At the r2SCAN level, a neutral Ga vacancy in Mg4Au3Ga [P4/mmm] (32-atom cell) shows a density of states within about 0.4 eV of the Fermi level of 0.256 states/eV per atom.
At the PBEsol+U level, perovskite TiLaO3 [Pnma] shows a density of states within about 0.4 eV of the Fermi level of 0.444 states/eV per atom.
At the HSE06 level, TiTa2Sr3O9 [P-3m1] shows a density of states within about 0.4 eV of the Fermi level of 0.200 states/eV per atom.
At the HSE06 level, a neutral hafnium-site vacancy in HfY2P3 [I4/mmm] (30-atom simulation cell) shows a density of states within about 0.4 eV of the Fermi level of 0.121 states/eV per atom.
At the WC level, a neutral V-on-Ru antisite in V2MoRu [P4/mmm] (32-atom cell) shows a density of states within about 0.4 eV of the Fermi level of 0.645 states/eV per atom.
At the r2SCAN level, aluminum incorporated on the silicon sublattice (4-fold site) in Au4MgBa2Si3 [P-4m2] (site fraction 1/12) shows a density of states within about 0.4 eV of the Fermi level of 0.405 states/eV per atom.
According to r2SCAN, a neutral cobalt-site vacancy (site 4 of 4) in Pt2Co4TaTi [Pmm2] (32-atom simulation cell) (remark: doubtful) has a density of states within about 0.4 eV of the Fermi level of 0.484 states/eV per atom, a spin polarisation near the Fermi level of -57.95 %, a net spin moment of the cell of 9.944 μB and a largest spin moment on one atom of 1.676 μB.
At the HSE12 level, Si substituting for Ga in ScZn2Ga2 [I4/mmm] (1 in 10) shows a density of states within about 0.4 eV of the Fermi level of 0.184 states/eV per atom.
According to LDA, CoFe7 [P4/mmm] has a density of states within about 0.4 eV of the Fermi level of 0.998 states/eV per atom, a spin polarisation near the Fermi level of 12.25 % and a largest spin moment on one atom of 2.261 μB.
According to SOGGA, a neutral Cu-on-Sn antisite in ZrCu2Sn [P63/mmc] (32-atom cell) has a density of states within about 0.4 eV of the Fermi level of 0.240 states/eV per atom.
At the r2SCAN+D4 level, a neutral silver-site vacancy (next to 6 Ag and 6 Al) in Al3Ag4 [Immm] (35-atom simulation cell) shows a density of states within about 0.4 eV of the Fermi level of 0.273 states/eV per atom.
At the r2SCAN level, AgCa5 [C2/m] shows a density of states within about 0.4 eV of the Fermi level of 1.003 states/eV per atom.
According to TM, a neutral O interstitial in Ba2Au3 [R-3m] (35-atom cell) has a density of states within about 0.4 eV of the Fermi level of 0.483 states/eV per atom.
According to HSE06, Zr4Au3In [P4/mmm] has a density of states within about 0.4 eV of the Fermi level of 0.817 states/eV per atom.
According to optB88-vdW, Rh6YSi4 [P-6m2] has a density of states within about 0.4 eV of the Fermi level of 0.374 states/eV per atom.
According to r2SCAN+SOC, chlorine incorporated on the selenium sublattice (next to 3 Ba and 3 La) in La2BaSe3 [P-3m1] (site fraction 1/12) has a density of states within about 0.4 eV of the Fermi level of 0.498 states/eV per atom.
At the AM05 level, neutral copper on the ruthenium site in CuRuO4 [Pnc2] (24-atom simulation cell) shows a density of states within about 0.4 eV of the Fermi level of 0.646 states/eV per atom.
At the r2SCAN level, a neutral C interstitial in HfPt2Ag [P4/mmm] (32-atom cell) shows a density of states within about 0.4 eV of the Fermi level of 0.267 states/eV per atom.
At the PBEsol level, AlMn5Nb4 [P4/mmm] shows a density of states within about 0.4 eV of the Fermi level of 0.822 states/eV per atom, a spin polarisation near the Fermi level of -27.99 % and a largest spin moment on one atom of 0.637 μB.
According to LDA, zinc incorporated on the nickel sublattice (next to 3 Ga, 1 La, 3 Ni and 3 Y) in Ga2Ni4YLa [P-6m2] (site fraction 1/16) has a density of states within about 0.4 eV of the Fermi level of 0.663 states/eV per atom.
At the LDA level, MgMoFe4 [F-43m] (remark: doubtful) shows a density of states within about 0.4 eV of the Fermi level of 1.158 states/eV per atom, a spin polarisation near the Fermi level of -7.20 % and a largest spin moment on one atom of 1.609 μB.
At the HSE12s level, Ir3PtAl4 [P4/mmm] shows a density of states within about 0.4 eV of the Fermi level of 0.131 states/eV per atom.
According to HSE06+D3(BJ), neutral sulfur on the tellurium site in Zr2Hf3S8Te2 [P-3m1] (45-atom simulation cell) has a density of states within about 0.4 eV of the Fermi level of 0.156 states/eV per atom.
According to PBEsol, W2RuAl5 [P4/mmm] has a density of states within about 0.4 eV of the Fermi level of 0.588 states/eV per atom.